DFT (r2SCAN) gives HgAu$_3$V$_{10}$Nb$_2$ [Fmm2] a G of 76 GPa and a Young's modulus E of 195 GPa.

hybrid DFT (HSE06) gives NiAs-type VTe [P63/mmc] a theoretical minimum direct band gap of 1.09 eV.

DFT (r2SCAN) predicts that Al$_3$MgGeN$_5$ [P2$_1$] has a signed distance to the hull of all other phases (positive above) of 11 meV atom⁻¹.

r2SCAN+U gives AgNiFe4F15 [P21/m] a calculated density of 4.05 g/cm³.

DFT (r2SCAN) gives the (101) surface plane of Co$_9$Si$_4$B$_2$ [I-42m] a surface energy γ of 2.41 J m⁻².

DFT (r2SCAN) predicts that the (110) surface plane of awaruite (Ni$_3$Fe) has a surface energy γ of 2.64 J m⁻².

DFT (r2SCAN) predicts that Ga$_8$Ni$_3$Co$_4$Li$_3$ [Cmmm] has a bulk modulus of 118 GPa.

DFT (r2SCAN) predicts that VCr$_2$O$_5$ [P-1] has a theoretical minimum direct band gap of 0.35 eV.